Simulation summary

Ta2Te3 [P21/m, No. 11] was studied in r2SCAN+rVV10, where its avg. Bader charge (Ta) equals 1.04 e and its avg. Bader charge (Te) equals -0.69 e.
Within DFT (r2SCAN), V6PdPt [Pm-3, No. 200] is found to have a volume per atom of 13.8 Å^3/atom.
Within r2SCAN+rVV10, La3ScTe4 [Cmmm] is found to have a density of states at the Fermi level with spin-orbit coupling of 0.70 per eV per atom.
The 99Ru Mössbauer spectrum of La2Ru2Ga [Cmce] was studied in DFT (r2SCAN), where its isomeric shift of ruthenium referred to Ru metal equals -0.16 mm/s, its Ru quadrupole interaction eQV_zz equals -1.18 mm/s, its main component Vzz of the EFG tensor at Ru equals -15.2 ×10²¹ V/m² and its quadrupole asymmetry parameter for ruthenium equals 0.43.
Within r2SCAN+U+rVV10, RbLiMnBr4 [P21/m, No. 11] is found to have a Néel point of 7.2 K, a T_ord (mean field) of 11 K, a Curie–Weiss θ of -13 K, a bandwidth of spin-wave excitations of 1.2 meV and a maximum magnon propagation speed of 0.61 km s⁻¹.
Ni3Al2 [P4/mmm, No. 123] was studied in DFT (r2SCAN), where its interband part of Im ε(ω) at a photon energy of 3 eV equals 8.9 and its interband part of Im ε(ω) at a photon energy of 5 eV equals 11.
Within DFT (r2SCAN), antiperovskite Er3AlC is found to have an Er-5d N(EF) per eV per Er atom of 0.12, an Al-3p N(EF) per eV per Al atom of 0.070 and a C-2p N(EF) per eV per C atom of 0.015.
Within DFT (r2SCAN), CaLa2Mg [P4/mmm] is found to have an unscreened Drude plasma energy of 2.26 eV, a lowest volume plasmon energy Ep of 9.90 eV, a negative of the ratio of the real to the imaginary part of the permittivity at 633 nm of 0.64, a solar energy absorption of an opaque layer of 39 %, a T_vis of a 10 nm film of 34 % and an average interband ε₂ between 800 and 2500 nm of 37.
CdPd2PtO6 [Cmmm] was studied in DFT (r2SCAN), where its Cd-4d N(EF) per eV per Cd atom equals 0.004, its Pd-4d N(EF) per eV per Pd atom equals 0.16, its Pt-5d N(EF) per eV per Pt atom equals 0.37 and its O-2p N(EF) per eV per O atom equals 0.060.
La2CuGe [P21/m] was studied in DFT (r2SCAN), where its main component Vzz of the EFG tensor at Cu equals 7.67 ×10²¹ V/m², its quadrupole asymmetry parameter for copper equals 0.08, its magnitude of CQ(Cu) equals 40.8 MHz, its highest nuclear quadrupole resonance frequency of copper equals 20.4 MHz, its main component Vzz of the EFG tensor at Ge equals 2.23 ×10²¹ V/m² and its quadrupole asymmetry parameter for germanium equals 0.36.
TbCo2Ge2 [I4/mmm, No. 139] was studied in DFT (r2SCAN) (remark: 4f moments left out), where its slope of ln(magnetic moment) vs. ln(volume) equals 3.49 and its hydrostatic bulk modulus equals 123 GPa.
Within r2SCAN+SOC, NaAgMgBr4 [Imma, No. 74] is found to have a spin splitting of the valence band of 0.00 meV, a valence-band linear Rashba/Dresselhaus spin-splitting coefficient of 0.00 eV Å, a conduction-band spin splitting of 0.00 meV and a SOC-induced spin-splitting parameter α (conduction band) of 0.00 eV Å.